DFT results

Fe6Pt3PdNi2 (P4/mmm) by PBEsol+DMFT -> largest lasting moment of a d shell in the paramagnet 2.574 μB, largest instantaneous moment of a d shell 2.793 μB
Sr<sub>2</sub>Ru<sub>2</sub>O<sub>7</sub> (I4<sub>1</sub>/amd, #141) by PBEsol+DMFT -> largest lasting moment of a d shell in the paramagnet 1.478 μB, largest instantaneous moment of a d shell 2.133 μB